DFT results

According to HSE, As substituting for Ge (4-fold site) in YPt2Ge2 (space group Cmme) (1 in 12) (remark: doubtful: it includes the strain energy of another functional's geometry) has a substitution energy of 0.24 eV.

At the GGA-PBEsol level, a (100) film of InBiS2 (about 12 Å thick (on the ordered crystal's own axes)) (remark: doubtful) shows a work function of 4.55 eV.

At the r²SCAN level, a neutral vacancy on the magnesium sublattice (V$_{Mg}$) (site 3 of 3) in CdMg$_3$Se$_6$Zn$_2$ (space group Cm, monoclinic) (36-atom host supercell) shows a net spin moment of the cell of 2 μB and a largest spin moment on one atom of 0.300 μB.

According to r²SCAN, AgSTl (010) (space group Pnma, orthorhombic) (8.7 Å thick film) has an ionization energy of 5.34 eV.